{"formula": "argutite (GeO2)", "case": "(110)-oriented surface, slab thickness = 9.4 Å", "xc": "DFT (PBEsol)", "E_vac − E_CBM [eV]": 6.30}
{"formula": "BN", "case": "sheet", "xc": "DFT (PBEsol)", "E_vac − E_CBM [eV]": 1.39}
{"formula": "tetragonal zircon BiVO4", "sg": "I41/amd", "case": "(110) surface, 10.3 Å film", "xc": "HSE06 hybrid DFT", "E_vac − E_CBM [eV]": 4.77}
{"formula": "ZnO", "sg": "P42/mnm", "case": "(100) surface, 8.3 Å film", "xc": "DFT-LDA", "E_vac − E_CBM [eV]": 4.73, "lab value": "ZnO (P63mc): electron affinity 4.4 eV (approximate value)"}
{"formula": "Cs2PdC2 (11-20)", "sg": "P-3m1, trigonal", "case": "slab thickness = 11.5 Å", "xc": "HSE06 hybrid DFT", "E_vac − E_CBM [eV]": 1.14}
{"formula": "HfO2", "case": "(100) slab, ~12 Å thick", "xc": "r2SCAN meta-GGA", "E_vac − E_CBM [eV]": 3.46}
{"formula": "Sb2SeTe2", "case": "atomically thin sheet", "xc": "DFT (PBE)", "remark": "doubtful", "E_vac − E_CBM [eV]": 3.97}
{"formula": "BP", "sg": "P6_3/mmc, hexagonal", "case": "atomically thin sheet, 2-layer", "xc": "HSE06 hybrid DFT", "E_vac − E_CBM [eV]": 4.69}
{"formula": "ordered Cd0.5Zn0.5Te (11-20)", "sg": "P3m1, trigonal", "case": "slab thickness = 4.4 Å", "xc": "DFT (PBEsol)", "E_vac − E_CBM [eV]": 3.15}
{"formula": "LiInO2", "sg": "I41/amd", "case": "(110) surface, 9.2 Å film", "xc": "HSE06@PBE", "E_vac − E_CBM [eV]": 3.56}
{"formula": "GaSe", "case": "atomically thin sheet", "xc": "TPSS", "E_vac − E_CBM [eV]": 3.53}
{"formula": "KTiPBr (11-20)", "sg": "R3m, rhombohedral", "case": "slab thickness = 5.7 Å", "xc": "DFT (PBEsol)", "remark": "doubtful: the cells may differ in a second way, such as a distortion that only some of them made, so their differences needn't come from the stated change", "E_vac − E_CBM [eV]": 3.09}
{"formula": "Sc2InN3 (001)", "sg": "Immm, orthorhombic", "case": "slab thickness = 14.4 Å", "xc": "DFT (PBEsol)", "E_vac − E_CBM [eV]": 3.41}
{"formula": "3C-SiC (110)", "sg": "F-43m, cubic", "case": "H-terminated 6.2 Å slab", "xc": "DFT-LDA", "E_vac − E_CBM [eV]": 2.87}
{"formula": "diamond (C)", "case": "(111)-oriented surface, H-terminated 10.3 Å slab", "xc": "DFT (PBEsol)", "E_vac − E_CBM [eV]": 0.79}
{"formula": "GaAlNP (11-20)", "sg": "P3m1, trigonal", "case": "slab thickness = 7.0 Å", "xc": "DFT (PBEsol)", "E_vac − E_CBM [eV]": 4.28}
{"formula": "wurtzite InSb (10-10)", "case": "slab thickness = 15.9 Å", "xc": "HSE06+D3(BJ)", "E_vac − E_CBM [eV]": 3.83, "lab value": "InSb (cubic, F-43m): electron affinity 4.59 eV"}
{"formula": "Ga3AlAs2P2", "sg": "Cm", "case": "(010) surface, 7.9 Å film", "xc": "DFT (PBEsol)", "E_vac − E_CBM [eV]": 4.22}
{"formula": "monoclinic GaAlO3 (100)", "case": "slab thickness = 17.3 Å", "xc": "RPBE", "E_vac − E_CBM [eV]": 3.16}
{"formula": "Tl2CdGeTe4 (100)", "sg": "I-42m, tetragonal", "case": "slab thickness = 4.2 Å", "xc": "r2SCAN meta-GGA", "E_vac − E_CBM [eV]": 4.46}
{"formula": "GaAsP2", "sg": "Cm, monoclinic", "case": "atomically thin sheet, 1-layer", "xc": "PBE0@PBE", "remark": "doubtful", "E_vac − E_CBM [eV]": 4.54}
{"formula": "InGaAsBi (11-20)", "sg": "R3m, rhombohedral", "case": "slab thickness = 13.2 Å", "xc": "DFT-LDA", "E_vac − E_CBM [eV]": 4.38}
{"formula": "ordered InSe0.5S0.5", "sg": "P-3m1, trigonal", "case": "atomically thin sheet, 3-layer", "xc": "PBE+D3", "remark": "doubtful", "E_vac − E_CBM [eV]": 4.97}
{"formula": "InS", "sg": "P-6m2, hexagonal", "case": "atomically thin sheet, 3-layer", "xc": "PBE+D3(BJ)", "E_vac − E_CBM [eV]": 4.79}